r2SCAN+rVV10 run on cluster of 4 Au atoms on Cu(100), most stable flat-lying geometry finished: smallest Au-Au separation within the cluster = 2.69 Å, shortest bond length to surface Cu = 2.51 Å, sum of the Bader charges of the cluster atoms = -1.22 e, cluster-projected net spin moment, Hirshfeld scheme = 0.0 μ_B, binding energy of the cluster to the surface, relative to the free cluster in the same frozen geometry (positive if bound) = 9.89 eV